DFT results

- bare W(110), reaction Hacac → C5H7O2* + H* (by C-H scission; Hacac = acetylacetone (enol)), 1.13 nm² cell, gas at 10 Pa: transition-state theory on rev-vdW-DF2//r2SCAN+rVV10 (remark: this method missed its lab check on sticking probabilities) Arrhenius activation energy of the reaction from the adsorbed state (250 °C) 0.09 eV, log10 of the rate constant of the reaction from the adsorbed state in s⁻¹ (250 °C) 12.3, log10 of the reverse rate constant in s⁻¹ (250 °C) 5.7, log10 of the reaction probability per collision (250 °C) 0.0
- bare C54 TiSi2(001) surface, reaction Hf(NMe2)4 → C8H23HfN4* + H* (by C-H scission; Hf(NMe2)4 = tetrakis(dimethylamido)hafnium) at a full inhibitor layer of butanal (bound by butanal → C4H7O* + H*; 3.8 per nm²), less one molecule per cell,, 1.57 nm² cell, gas at 10 Pa: transition-state theory on r2SCAN+rVV10 (remark: not checked against measurements; the inhibitors move aside, over an unknown barrier; the slab has a lower form; with estimated vibrations) Arrhenius activation energy of the reaction from the adsorbed state (250 °C) 1.34 eV, log10 of the prefactor of the reaction from the adsorbed state in s⁻¹ (250 °C) 8.1, log10 of the rate constant of the reaction from the adsorbed state in s⁻¹ (250 °C) -4.8, log10 of the reaction probability per collision (250 °C) -14.1
- pristine TiN(100), reaction [C2H3O2]* + Mo(NtBu)2(NMe2)2 → NMe2* + [C2H3O2]Mo(NtBu)2(NMe2)* (Mo(NtBu)2(NMe2)2 = bis(tert-butylimido)bis(dimethylamido)molybdenum) at a full inhibitor layer of acetic acid (bound by AcOH → C2H3O2* + ½ H2; 5.6 per nm²), less one molecule per cell,, 1.78 nm² cell, gas at 10 Pa: transition-state theory on rev-vdW-DF2//r2SCAN+rVV10 (remark: not checked against measurements; other bonds change too; with estimated vibrations) Arrhenius activation energy of the reaction from the adsorbed state (250 °C) 2.25 eV, log10 of the rate constant of the reaction from the adsorbed state in s⁻¹ (250 °C) -13.1, log10 of the reverse rate constant in s⁻¹ (250 °C) -0.2, log10 of the forward rate per site in s⁻¹, ignoring the reverse reaction (250 °C) -20.7
- hydroxylated monoclinic ZrO2 (-111) surface with a bridging OH density of 4.5 nm⁻², reaction O-H* + Hf(NMe2)4 → O-Hf(NMe2)3* + HNMe2 (Hf(NMe2)4 = tetrakis(dimethylamido)hafnium) at a full inhibitor layer of (dimethylamino)trimethylsilane (bound by SiMe3(NMe2) + H* → SiC3H9* + C2H7N; 3.0 per nm²), less one molecule per cell,, 1.33 nm² cell, gas at 10 Pa: transition-state theory on optB88-vdW//r2SCAN+rVV10 (remark: not checked against measurements; with estimated vibrations) Arrhenius activation energy of the reaction from the adsorbed state (250 °C) 0.45 eV, log10 of the rate constant of the reaction from the adsorbed state in s⁻¹ (250 °C) 8.8, log10 of the reverse rate constant in s⁻¹ (250 °C) 8.6, log10 of the reaction probability per collision (250 °C) -5.7
- Cu2O(100) with 5.6 bridging OH per nm² (a model of copper's native oxide), carrying the product of O-H* + MoCl5 → O-MoCl4* + HCl, reaction MoCl4* + H2 → MoHCl3* + HCl, 1.43 nm² cell, gas at 10 Pa: transition-state theory on rev-vdW-DF2//r2SCAN+rVV10 (remark: not checked against measurements; a lower path may exist) Arrhenius activation energy of the reaction from the adsorbed state (250 °C) 1.10 eV, log10 of the rate constant of the reaction from the adsorbed state in s⁻¹ (250 °C) 1.0, log10 of the reverse rate constant in s⁻¹ (250 °C) 11.5, log10 of the reaction probability per collision (250 °C) -13.9
- amorphous Si3N4 with 4.3 NH2 and 4.3 NH per 100 Å² of surface, reaction N-H* + WF6 → N-WF5* + HF, 1.16 nm² cell, gas at 10 Pa: transition-state theory on rev-vdW-DF2//r2SCAN+rVV10 (remark: this method missed its lab check on sticking probabilities; its edge-sharing tetrahedra may be unusually reactive; one patch of a glass that a learned potential made; the adsorbed molecule has a nearly broken bond; the saddle may be that of another motion; the slab has a lower form) Arrhenius activation energy of the reaction from the adsorbed state (250 °C) 0.66 eV, log10 of the rate constant of the reaction from the adsorbed state in s⁻¹ (250 °C) 9.5
- methyl-functionalized amorphous SiO2 (model of SiOCH) with 2.8 Si-CH3/nm² and 1.4 OH/nm², reaction C2H3O2* + H2 → AcOH + H* at a full inhibitor layer of acetic acid (bound by AcOH + OH* → C2H3O2* + H2O; 0.7 per nm²), 1.45 nm² cell, gas at 10 Pa: transition-state theory on r2SCAN+rVV10 (remark: this method missed its lab check on layers' densities and losses; one patch of a glass that a learned potential made; the slab may have a lower form) Arrhenius activation energy of the reaction from the adsorbed state (250 °C) 1.49 eV, log10 of the prefactor of the reaction from the adsorbed state in s⁻¹ (250 °C) 9.6, log10 of the rate constant of the reaction from the adsorbed state in s⁻¹ (250 °C) -4.7, log10 of the reverse rate constant in s⁻¹ (250 °C) 5.1, Arrhenius activation energy of desorption of the gaseous product (250 °C) 0.35 eV, log10 of the prefactor of desorption of the gaseous product in s⁻¹ (250 °C) 16.1
- clean Mo(110), reaction MoCl5 → MoCl4* + Cl* at a full inhibitor layer of butanal (bound by butanal → C4H7O* + ½ H2; 5.9 per nm²), less one molecule per cell,, 1.54 nm² cell, gas at 10 Pa: transition-state theory on r2SCAN+rVV10 (remark: not checked against measurements; each molecule is taken to wait as the bound ion; from a constrained structure, not a true saddle; the adsorbed precursor is ionized, so this holds only at about one per cell; the inhibitors move aside, over an unknown barrier; the top may be a constrained point on the way into the layer; with estimated vibrations) Arrhenius activation energy of the reaction from the adsorbed state (400 °C) 0.87 eV, log10 of the prefactor of the reaction from the adsorbed state in s⁻¹ (400 °C) 12.4, log10 of the rate constant of the reaction from the adsorbed state in s⁻¹ (400 °C) 5.8, log10 of the forward rate per site in s⁻¹, ignoring the reverse reaction (400 °C) 4.1